Simulation summary

* Ti2VO6 (Pnnm), (100) face, 9.3 Å film: optB88-vdW net magnetization 0.11 Bohr magnetons per atom
* AgAl6 (R-3m), (11-20) face, 7.2 Å film: r2SCAN meta-GGA work function Φ 4.08 eV
* Ti8Al5Ga (Immm): DFT (PBEsol) ΔHf -0.39 eV atom⁻¹
* WCo3Al2 (P4/mmm): EAM (force field) (remark: doubtful: it relaxed to a cell whose proportions differ from the given one's by over 8%) mean atomic volume 13.9 Å^3/atom
* YScPd (Pnma), cobalt incorporated on the palladium sublattice, 1 in 8: HSE06 hybrid DFT density of states within about 0.4 eV of the Fermi energy 0.837 states/eV per atom
* K4I3Cl (Pm-3m): DFT-LDA mean atomic volume 37.3 Å^3/atom
* Ta2IrAl3 (P63/mmc): BEEF-vdW mean atomic volume 15.5 Å^3/atom
* FeB-type ZrGe: DFT-LDA density of states within about 0.4 eV of the Fermi energy 0.323 states/eV per atom
* La2AgCu (Pmn21), (100) face, 4.7 Å film: r2SCAN+SOC (remark: doubtful: it includes the strain energy of another functional's geometry) γ_surf 0.92 J/m^2
* HfPd8Al2 (Immm): TM density of states within about 0.4 eV of the Fermi energy 0.342 states/eV per atom
* Na2Li2IrO4 (C2/m), (001) face, 12.0 Å film: r2SCAN+rVV10 net magnetization 0.11 Bohr magnetons per atom
* Cr8Rh (I4/mmm): AM05 density of states within about 0.4 eV of the Fermi energy 1.102 states/eV per atom
* ZrMo3S5Te3 (P3m1), arsenic incorporated on the sulfur sublattice (site 4 of 5), 1 in 20: r2SCAN+D3(BJ) a 3.352 Å, c lattice constant 26.21 Å, ⟨dNN⟩ (dopant site, 3-fold coordination) 2.586 Å, change in average atomic volume 0.394 %
* BaYPt2P2 (P-3m1), (11-20) face, 6.2 Å film: r2SCAN+D3(BJ)-ATM+SOC density of states within about 0.2 eV of the Fermi energy 0.763 states/eV per atom
* ScNbAs (P4/nmm): r2SCAN+rVV10 density of states within about 0.4 eV of the Fermi energy 0.589 states/eV per atom
* HfTa2C2 (Immm), neutral carbon interstitial, 35-atom cell: HSE03 density of states within about 0.4 eV of the Fermi energy 0.276 states/eV per atom